First-principles data

According to MS-PBEl, GeSe (No. 44) has a calculated band gap of 0.7 eV. Experimentally, GeSe (orthorhombic distorted rocksalt, Pnma) has a band gap of 1.1 eV.
According to WC, Ga2SSe2 (Cm) has a calculated band gap of 1.2 eV.
At the SCAN+rVV10 level, the F8Zn2Zr (001) surface (No. 12) (4.3 Å thick film) shows a calculated band gap of 5.5 eV.
At the GGA-PBEsol level, the C3PZr4 (11-20) surface (No. 166) (5.1 Å thick film) shows a calculated band gap of 0.0 eV.